Computed values

MgInP (P3m1) by HSE06 => calculated energy gap 0.00 eV
RbKAgRhH<sub>6</sub> (P3m1) by HSE06 => calculated energy gap 3.29 eV
CaMgAl (P-62m) by TM => calculated energy gap 0.00 eV
MgI<sub>2</sub> (P6<sub>3</sub>mc) by HSE06+D3(BJ) => calculated energy gap 4.24 eV